compound  symmetry  case  experiment  method  remark  result
Au  Fm-3m  at 3 GPa  Au (fcc, Fm-3m) at ambient pressure: bulk modulus = 180 GPa  PET-OMAD-S (machine-learned potential)  -  B_0 177 GPa
α-tungsten carbide  -  -  -  DFT (r2SCAN)  -  ρλ along the c-axis 31.44 10⁻¹⁶ Ω m²
L10 NiCu  P4/mmm  -  -  DFT (PBEsol)  -  lowest q = 0 optical phonon frequency ν_opt (minus sign if imaginary) 201.3 1/cm; ab-plane electron-phonon resistivity at 300 K 3.970 micro-ohm cm; e-ph resistivity at 300 K (I ∥ c) 4.275 micro-ohm cm; λ 0.124; mean free path of electrons at 300 K 18.97 nm
GaB2N2P  P3m1  -  -  DFT (PBE)  -  theoretical VBM–CBM gap 0.8 eV
ordered NaI0.25Br0.75  Pm-3m  -  -  PET-OMAD-S (machine-learned potential)  -  ΔE_f -1.6 eV atom⁻¹
ordered Ta0.5Nb0.5Mo  P2/m  -  -  DFT (PBEsol)  without LO-TO splitting  maximum zone-center phonon frequency (no LO-TO splitting) 242 1/cm
sulvanite-type NbCu3Te4  -  -  -  DFT (PBEsol)  -  isotropic shear modulus μ (Hill approximation) 23.94 GPa; Hill Young's modulus E_H 58.91 GPa; elastic stiffness coefficient c11 70.61 GPa; elastic stiffness coefficient c12 19.31 GPa; elastic stiffness coefficient c44 22.87 GPa
L12 scandium trialuminide  Pm-3m  at 2.5 GPa  -  PBE+D2  without LO-TO splitting  maximum zone-center phonon frequency (no LO-TO splitting) 332 1/cm